{"formula": "cristobalite-like germanium diselenide", "sg": "I-42d", "case": "C_Se defect", "xc": "DFT-HSE06", "remark": "a charge may not be stable; a further charge may be stable", "highest thermodynamically stable charge state [e]": 2}
{"formula": "GaAl3P4", "sg": "P-43m", "case": "Rh on Ga's site, an ordered alloy", "xc": "DD-RSH-CAM", "remark": "a charge may not be stable", "highest thermodynamically stable charge state [e]": 2, "lowest value of q among the stable charge states [e]": -2}
{"formula": "wurtzite beryllium oxide", "sg": "P63mc", "case": "Nb_Be defect", "xc": "r2SCAN with HSE06 band edges", "highest thermodynamically stable charge state [e]": 3, "lowest value of q among the stable charge states [e]": -4}
{"formula": "ferroelectric lithium niobate", "sg": "R3c", "case": "Ag_Nb defect", "xc": "DD-RSH-CAM", "remark": "the carriers may be the host's own; a charge may not be stable; a further charge may be stable", "highest thermodynamically stable charge state [e]": 6}
{"formula": "Bi1 Sb1 Te3", "sg": "P2/m", "case": "Pb_Bi defect, an ordered alloy", "xc": "r2SCAN+rVV10 with HSE06 band edges", "remark": "this method missed its lab check", "highest thermodynamically stable charge state [e]": 0.00, "lowest value of q among the stable charge states [e]": -1}
{"formula": "rhombohedral bismuth telluride", "sg": "R-3m", "case": "Ca_Bi defect", "xc": "DD-RSH-CAM", "remark": "this method missed its lab check", "highest thermodynamically stable charge state [e]": 0.00, "lowest value of q among the stable charge states [e]": -1}
{"formula": "ordered In0.5Al0.5P", "sg": "P-4m2", "case": "Pd_In defect", "xc": "DFT-HSE06", "highest thermodynamically stable charge state [e]": 1, "lowest value of q among the stable charge states [e]": -2}
{"formula": "w-indium nitride", "case": "Se_N defect", "xc": "r2SCAN with HSE06 band edges", "remark": "a further charge may be stable; this method missed its lab check", "highest thermodynamically stable charge state [e]": 1, "lowest value of q among the stable charge states [e]": 0.00}
{"formula": "ordered Ga0.75Al0.25P", "sg": "P-43m", "case": "Re_Ga defect, an ordered alloy", "xc": "DD-RSH-CAM", "remark": "a charge may not be stable", "highest thermodynamically stable charge state [e]": 2}
{"formula": "zircon-type hafnium silicate", "case": "Ta_Si defect", "xc": "r2SCAN with HSE06 band edges", "remark": "a further charge may be stable; this method missed its lab check", "highest thermodynamically stable charge state [e]": 1}
{"formula": "ordered Ga0.125Al0.875N", "sg": "Cm", "case": "Se_N defect, an ordered alloy, on the 4b site with 3 Al + 1 Ga neighbours at a mean 1.90 Å", "xc": "r2SCAN with HSE06 band edges", "remark": "a lower state may be missing; a further charge may be stable; this method missed its lab check", "highest thermodynamically stable charge state [e]": 1, "lowest value of q among the stable charge states [e]": 0.00}
{"formula": "ordered Ga0.875Al0.125As", "sg": "F-43m", "case": "Ta_Ga defect, an ordered alloy, on the 4a site with 4 As neighbours at a mean 2.46 Å", "xc": "DD-RSH-CAM", "remark": "a charge may not be stable", "highest thermodynamically stable charge state [e]": 2}
{"formula": "monoclinic arsenic triselenide", "sg": "P21/c", "case": "Ir_As defect, on the 4e site with 3 Se neighbours at a mean 2.43 Å", "xc": "DD-RSH-CAM", "remark": "a lower state may be missing; a charge may not be stable; a further charge may be stable", "highest thermodynamically stable charge state [e]": 2, "lowest value of q among the stable charge states [e]": -3}
{"formula": "inverse spinel zinc orthostannate", "sg": "#91", "case": "Re incorporated on the Sn sublattice", "xc": "DFT-HSE06", "highest thermodynamically stable charge state [e]": 3, "lowest value of q among the stable charge states [e]": 0.00}
{"formula": "ordered GeSe0.75S0.25", "sg": "P-1", "case": "Si_i defect, an ordered alloy", "xc": "DFT-HSE06", "remark": "a charge may not be stable; a lower state may be missing; a further charge may be stable; this method missed its lab check", "highest thermodynamically stable charge state [e]": 4}
{"formula": "zinc-blende cadmium telluride", "sg": "F-43m", "case": "Er_Cd defect", "xc": "DFT-HSE06", "remark": "this method missed its lab check", "highest thermodynamically stable charge state [e]": 1, "lowest value of q among the stable charge states [e]": 0.00}
{"formula": "Al4Sb3As", "sg": "P-43m", "case": "Se on Sb's site, an ordered alloy", "xc": "DD-RSH-CAM", "remark": "this method missed its lab check", "highest thermodynamically stable charge state [e]": 1, "lowest value of q among the stable charge states [e]": 0.00}
{"formula": "ordered GeSe0.25S0.75", "sg": "P-1", "case": "As_Se defect, an ordered alloy", "xc": "DD-RSH-CAM", "remark": "this method missed its lab check", "highest thermodynamically stable charge state [e]": 0.00, "lowest value of q among the stable charge states [e]": -1}
{"formula": "luzonite Ga0.75Al0.25As", "sg": "P-43m", "case": "H_As defect, an ordered alloy", "xc": "r2SCAN with HSE06 band edges", "remark": "a further charge may be stable", "highest thermodynamically stable charge state [e]": 2, "lowest value of q among the stable charge states [e]": -2}
{"formula": "zinc-blende GaP", "sg": "F-43m", "case": "interstitial Li", "xc": "DD-RSH-CAM", "remark": "a lower state may be missing; this method missed its lab check", "highest thermodynamically stable charge state [e]": 1, "lowest value of q among the stable charge states [e]": 0.00}
{"formula": "ordered Mg0.25Zn0.75Se", "sg": "P-43m", "case": "As_Zn defect, an ordered alloy", "xc": "DD-RSH-CAM", "remark": "a charge may not be stable", "highest thermodynamically stable charge state [e]": 3, "lowest value of q among the stable charge states [e]": -2}
{"formula": "InAl3P4", "sg": "P-43m", "case": "Re on Al's site, an ordered alloy", "xc": "DFT-HSE06", "remark": "a charge may not be stable", "highest thermodynamically stable charge state [e]": 2}
{"formula": "1T-HfS2", "sg": "P-3m1", "case": "interstitial Ag", "xc": "r2SCAN+rVV10 with HSE06 band edges", "remark": "a lower state may be missing", "highest thermodynamically stable charge state [e]": 1, "lowest value of q among the stable charge states [e]": 0.00}
{"formula": "zinc-blende aluminum phosphide", "case": "Pd_Al defect", "xc": "DFT-HSE06", "highest thermodynamically stable charge state [e]": 1}
{"formula": "rhombohedral antimony telluride", "case": "K_Sb defect", "xc": "DFT-HSE06", "remark": "a further charge may be stable; this method missed its lab check", "highest thermodynamically stable charge state [e]": 0.00, "lowest value of q among the stable charge states [e]": -2}
{"formula": "alpha-quartz germanium dioxide", "sg": "P3121", "case": "Pt_Ge defect", "xc": "r2SCAN with HSE06 band edges", "remark": "the carriers may be the host's own; a charge may not be stable", "highest thermodynamically stable charge state [e]": 3}
{"formula": "ordered Mg0.125Zn0.875Se", "sg": "F-43m", "case": "F_Se defect, an ordered alloy, on the 16e site with 3 Zn + 1 Mg neighbours at a mean 2.47 Å", "xc": "DD-RSH-CAM", "remark": "this method missed its lab check", "highest thermodynamically stable charge state [e]": 1, "lowest value of q among the stable charge states [e]": -1}
{"formula": "ordered Hf0.5Zr0.5O2", "sg": "P-1", "case": "Fe_Hf defect, an ordered alloy", "xc": "DFT-HSE06", "remark": "the carriers may be the host's own; a charge may not be stable; this method missed its lab check", "highest thermodynamically stable charge state [e]": 3}
{"formula": "MgZnO2", "sg": "Pmc21", "case": "Zr on Mg's site, an ordered alloy", "xc": "r2SCAN with HSE06 band edges", "remark": "a further charge may be stable", "highest thermodynamically stable charge state [e]": 2, "lowest value of q among the stable charge states [e]": 1}
{"formula": "ordered Mg0.75Cd0.25Te", "sg": "P-43m", "case": "Si_i defect, an ordered alloy", "xc": "DD-RSH-CAM", "remark": "a lower state may be missing; the guest may have taken a host atom's site; a further charge may be stable; this method missed its lab check", "highest thermodynamically stable charge state [e]": 4}
{"formula": "rock-salt lead selenide", "sg": "Fm-3m", "case": "Sb_Se defect", "xc": "r2SCAN+rVV10 with HSE06 band edges", "remark": "this method missed its lab check", "highest thermodynamically stable charge state [e]": 0.00, "lowest value of q among the stable charge states [e]": -1}
{"formula": "rhombohedral Bi2Se3", "sg": "R-3m", "case": "Re on Bi's site", "xc": "DFT-HSE06", "remark": "a further charge may be stable; this method missed its lab check", "highest thermodynamically stable charge state [e]": 1, "lowest value of q among the stable charge states [e]": 0.00}